First-principles data

InI (No. 63), structure relaxed with r2SCAN+rVV10; PBE0; theoretical band gap 1.98 eV
rock-salt UO; B3LYP; theoretical band gap 0.00 eV
Co3O4 (No. 227); HSE06; theoretical band gap 3.46 eV
Pb2KCl5 (No. 14); r²SCAN-L (remark: it relaxed far from the starting structure); theoretical band gap 3.92 eV [lab value: band gap 4.79 eV (monoclinic)]
MnPSe3 (No. 148), structure relaxed with r2SCAN+rVV10; mBJ; theoretical band gap 1.64 eV [lab value: optical gap 2.5 eV]
chrysoberyl (Al2BeO4), r2SCAN-optimized structure; evGW0; theoretical band gap 10.30 eV [lab value: band gap 9.0 eV (chrysoberyl, single crystal)]
α-FeP4 (No. 14); HSE06+D3; theoretical band gap 2.03 eV [lab value: band gap 0.32 eV (monoclinic, 300 K, thermal gap, twice the resistivity activation energy, resistivity vs temperature)]
FeOCl (No. 59), cell and atomic positions from r²SCAN+U+rVV10; HISS; theoretical band gap 3.76 eV [lab value: band gap 1.9 eV]